Simulation summary

Within MS1, CsAg2Br3 (Immm) is found to have a hole effective mass (harmonic mean over directions) of 0.892 m0. Ca2IrCdC (P4/mmm) was studied in DFT-r2SCAN, where its V/N equals 20.5 A^3/atom. Within DFT-PBEsol, HfSiO4 (I4_1/amd) (+3% biaxial strain in (001), no Poisson relaxation) is found to have a wavenumber of the lowest-lying optical phonon at the Brillouin zone centre (negative if imaginary) of 144.4 1/cm, an average high-frequency dielectric constant of 3.989, a long-wavelength refractive index n∞ averaged over polarisation directions of 1.997 and a birefringence (ne − no) of 0.082. Measurements on unstrained HfSiO4 (phase not stated) find an electronic permittivity of 3.8. Ge2Si2C (R3m) (+2.4% biaxial strain in (0001), no Poisson relaxation) was studied in DFT-PBEsol, where its electronic DOS in a window of about ±0.2 eV centered on the Fermi energy equals 0.139 states/eV per atom, its energy relative to the unstrained structure equals 11.48 meV atom⁻¹ and its average in-plane stress (tensile positive) equals 4.477 GPa. Within WC, YRh2GaBC (Fmm2) is found to have an electronic DOS in a window of about ±0.4 eV centered on the Fermi energy of 0.410 states/eV per atom. Within DFT (LDA), ordered NaScSe0.5Te1.5 (C2) is found to have an electron effective mass of 1.52 m0. Within WC, Ni3Sb (P6_3/mmc) is found to have an electronic DOS in a window of about ±0.2 eV centered on the Fermi energy of 0.787 states/eV per atom. Within PET-OMat-S (machine-learned potential), ordered LiCl0.75Br0.25 (Pm-3m) (-1.2% isotropic strain within the (001) plane) is found to have an energy relative to the unstrained structure of 0.846 meV atom⁻¹ and an average in-plane stress (tensile positive) of -0.652 GPa. Within r2SCAN+rVV10, ordered Hg0.25Zn0.75Se0.75Te0.25 (R3m) is found to have a V/N of 25.3 A^3/atom. InBi (P4/nmm) (+2.25% [100]/[001] shear strain) was studied in DFT-PBEsol (remark: without LO-TO splitting), where its highest-frequency Γ mode without LO–TO splitting equals 117 1/cm. Within rVV10, AgZnCl3 (Cmc2_1) is found to have an enthalpy of formation of -1.01 eV per atom. VPtSi (P6_3/mmc) was studied in TM, where its net spin moment equals 0.29 Bohr magnetons per atom.